Task: estimate the PBE result for TmCoP2 (P4/nmm).
Answer: formation energy -1.01 eV atom⁻¹

Q: What does PET-OMat-S (machine-learned potential) give for RuNiGe4 (R-3m)?
A: The formation energy is -0.12 eV atom⁻¹.